Crystal	Case	Method	Remark	Result
clean C54 TiSi2(001) surface	surface Ti atom (bonded to 8 Si, and to N of the adsorbate; 0.2 Å above the adsorbate-free surface's top heavy atom; one of 2 alike) beside intact adsorbed SiH2(NEt2)2, adsorbed at an areal density of 0.64/nm²	PBEsol ΔSCF on r2SCAN+rVV10 geometries	its lab check passed, but had no case like this; the thin slab distorts; the surface is metastable, as it has a lower form; partly dissociated, with a bond stretched by over 18%; its calibration, in a metal, may not carry over	Ti 2p3/2 core-level binding energy relative to EF (calibrated against one experimental peak) 454.08 eV
clean (100) surface of TiN	surface Ti atom (bonded to 5 N, and to C of the adsorbate; 0.1 Å above the adsorbate-free surface's top heavy atom) beside intact adsorbed W(CO)6, adsorbed at an areal density of 0.86/nm²	RPBE ΔSCF on r2SCAN+rVV10 geometries	its lab check passed, but had no case like this; its calibration, in a metal, may not carry over	Ti 2p3/2 core-level binding energy relative to EF (calibrated against one experimental peak) 454.70 eV
clean anatase TiO2(101)	surface Ti atom (bonded to 5 O, and to N of the adsorbate; 0.8 Å below the adsorbate-free surface's top heavy atom; one of 2 alike) beside the adsorbed product of the step Hf(NMe2)4 → Hf(NMe2)3* + NMe2*, adsorbed at an areal density of 0.86/nm²	HSE06 ΔSCF on r2SCAN+rVV10 geometries	its lab check passed, but had no case like this; its calibration, in a metal, may not carry over; the product may have lower forms; less sure, as electrons probably drifted into a level that the hole pulls down; less sure for a transition metal in a compound	Ti 2p3/2 XPS peak position on a binding-energy scale zeroed at the adsorbate-free surface's vacuum level and calibrated with one measured line 463.39 eV